DFT results

## orthorhombic KMnZrSe3 (#63)
r²SCAN+rVV10 results
energy of formation: -1.38 eV per atom

## orthorhombic RaCoO2Cl (#63)
r²SCAN+U results
energy of formation: -2.07 eV per atom

## UTe2Br2 (P-1)
r²SCAN+rVV10 results
energy of formation: -1.13 eV per atom

## monoclinic Ti2CoRhSb2 (#6)
r2SCAN results
energy of formation: -0.79 eV per atom

## InGa2Br8 (C2/m)
r²SCAN+rVV10 results
energy of formation: -0.87 eV per atom

## orthorhombic Na3N (#62)
r2SCAN results
energy of formation: 0.22 eV per atom

## monoclinic Tl3UTe4 (#13)
r²SCAN+rVV10 results
energy of formation: -0.56 eV per atom

## rhombohedral Sr4Ca (#166)
r2SCAN results
energy of formation: 0.01 eV per atom

## rhombohedral Rb3CeSm3Se8 (#166)
r²SCAN+rVV10 results
energy of formation: -1.98 eV per atom

## LaYCoCu (Amm2)
r2SCAN results
energy of formation: -0.06 eV per atom

## tetragonal NiPtAl2 (#123)
r2SCAN results
energy of formation: -0.82 eV per atom

## monoclinic Co2In3 (#12)
r2SCAN results
energy of formation: 0.08 eV per atom

## orthorhombic La2AgSi3 (#44)
r2SCAN results
energy of formation: -0.72 eV per atom

## La2Pt8Sb (Amm2)
r2SCAN results
energy of formation: -0.88 eV per atom

## tetragonal Mg2AgAu5 (#139)
r2SCAN results
energy of formation: -0.36 eV per atom

## LiTl2AsBr6 (R-3)
r²SCAN+rVV10 results
energy of formation: -0.90 eV per atom